According to PBE0-D3(BJ)//ωB97X-D3(BJ), the gas-phase ligand exchange NiCp(NO) + AlCl3 → NiCl(NO) + AlCpCl2 (remark: not checked against measurements; spin-contaminated) has an enthalpy of reaction at 298 K of 83.0 kJ/mol.
According to PBE0-D3(BJ)//ωB97X-D3(BJ), WOCl₄(g) + CH₃C(O)OH(g) → WO(CH₃C(O)O)Cl₃(g) + HCl(g) (remark: the same calculation in ωB97M-V missed its lab check on transition metals' reaction enthalpies) has an enthalpy of reaction at 298 K of -9.8 kJ/mol.
According to PW6B95-D3(BJ)//ωB97X-D3(BJ), the gas-phase formation of AlClF₂ and HCl from AlCl₂F and HF by protonolysis has an enthalpy of reaction at 298 K of -23.8 kJ/mol.
According to r2SCAN-D4//ωB97X-D3(BJ), the gas-phase ligand exchange RhCl(PF3)2 + SiH(CH3)3 → RhH(PF3)2 + SiCl(CH3)3 (remark: not checked against measurements) has an enthalpy of reaction at 298 K of -8.7 kJ/mol.
At the PBE0-D3(BJ)//ωB97X-D3(BJ) level, the gas-phase formation of Ta(NH₂)₃I₂ and HI from Ta(NH₂)₂I₃ and NH₃ by protonolysis (remark: the same calculation in ωB97M-V missed its lab check on transition metals' reaction enthalpies) shows an enthalpy of reaction at 298 K of 44.6 kJ/mol.
At the PBE0-D3(BJ)//ωB97X-D3(BJ) level, the gas-phase oxidative addition Pt(CH3)2 + PH3 → PtH(CH3)2(PH2) (remark: the same calculation in ωB97M-V missed its lab check on transition metals' reaction enthalpies; a species has a lower, rearranged form; strong spin-orbit coupling is left out; a species is a high-lying triplet, not what would really form) shows an enthalpy of reaction at 298 K of 47.2 kJ/mol.
At the CCSD(T)//ωB97X-D3(BJ) level, the gas-phase ligand exchange ScCl3 + Ga(CH3)3 → Sc(CH3)Cl2 + Ga(CH3)2Cl (remark: not checked against measurements) shows an enthalpy of reaction at 298 K of 71.9 kJ/mol.
At the ωB97M-V//ωB97X-D3(BJ) level, the gas-phase protolysis Cu(dmap)2 + HI → Cu(dmap)I + Hdmap (Hdmap: 1-dimethylamino-2-propanol, dmap: 1-dimethylamino-2-propoxide) (remark: this method missed its lab check on transition metals' reaction enthalpies) shows an enthalpy of reaction at 298 K of -28.5 kJ/mol, a molar Gibbs energy change on reaction at 100 °C and a pressure of 1 bar of -53.7 kJ/mol, a molar Gibbs energy change on reaction at 200 °C and a pressure of 1 bar of -60.3 kJ/mol, a molar Gibbs energy change on reaction at 300 °C and a pressure of 1 bar of -66.7 kJ/mol and a molar Gibbs energy change on reaction at 400 °C and a pressure of 1 bar of -72.9 kJ/mol.
At the PW6B95-D3(BJ)//ωB97X-D3(BJ) level, the vapor-phase conversion of Mo(C₆H₆)(CO)₂ into MoH(C₆H₆)(CH₃)(CO)₂ via CH₄ oxidative addition (remark: the same calculation in ωB97M-V missed its lab check on transition metals' reaction enthalpies; the path may end in a higher isomer of the product) shows an enthalpy of reaction at 298 K of 0.5 kJ/mol.
At the ωB97M-V//ωB97X-D3(BJ) level, the ligand-exchange pathway from SiHCl₂CH₂CH₃ + Zn(C₂H₅)₂ to SiCl₂(CH₂CH₃)₂ + ZnH(C₂H₅) in the gas phase (remark: not checked against measurements) shows an enthalpy of reaction at 298 K of -45.6 kJ/mol, a molar Gibbs energy change on reaction at 100 °C and a pressure of 1 bar of -37.7 kJ/mol, a molar Gibbs energy change on reaction at 200 °C and a pressure of 1 bar of -36.0 kJ/mol, a molar Gibbs energy change on reaction at 300 °C and a pressure of 1 bar of -34.6 kJ/mol and a molar Gibbs energy change on reaction at 400 °C and a pressure of 1 bar of -33.2 kJ/mol.
According to r2SCAN-D4//ωB97X-D3(BJ), the gas-phase protolysis In(CH3)3 + CH3C(O)OH → In(CH3C(O)O)(CH3)2 + CH4 has an enthalpy of reaction at 298 K of -170.9 kJ/mol.
According to PBE0-D3(BJ)//ωB97X-D3(BJ), the gas-phase formation of ScH₂Cl and HCl from ScHCl₂ and H₂ by protonolysis (remark: the same calculation in ωB97M-V missed its lab check on transition metals' reaction enthalpies) has an enthalpy of reaction at 298 K of 215.4 kJ/mol.